Calculated properties

| compound | space group | system | expt. | method | remark | result |
|---|---|---|---|---|---|---|
| ordered GeS0.5Se0.25Te0.25 | Pm | - | - | LDA (VWN) | - | directionally averaged hole effective mass (harmonic mean) 0.298 m0 |
| sibirskite (CaHBO3) | - | - | - | DFT (PBE) | doubtful | directionally averaged hole effective mass (harmonic mean) 3.175 m0 |
| SmTe | P63/mmc | NiAs-type input structure | SmTe (NaCl type, Fm-3m): Debye temperature = 151 K (298 K, diffraction, X-ray Debye-Waller factors) | PET-OMat-S (machine-learned potential) | - | ΘD (elastic) 187.6 K |
| TiNiSi4 | R-3m | - | - | DFT (PBE) | - | E_f -0.33 eV/atom |
| HgCdTe2 | P63mc | - | - | DFT (PBE) | - | lowest zone-centre optic mode frequency (negative when imaginary) 19.26 cm^-1 |
| ordered MoS0.5Se1.5 | - | 2D slab | - | SevenNet-0 (machine-learned potential) | - | lowest zone-centre optic mode frequency (negative when imaginary) 75.62 cm^-1 |
| CuCd2ZnO4 | P3m1 | - | - | SevenNet-l3i5 (machine-learned potential) | - | lowest zone-centre optic mode frequency (negative when imaginary) 33.23 cm^-1 |
| ordered VSe1.5Te0.5 | - | 2D slab, lattice parameters set to Mo2Se3Te values | - | DFT (PBEsol) | doubtful | work function Φ 5.08 eV |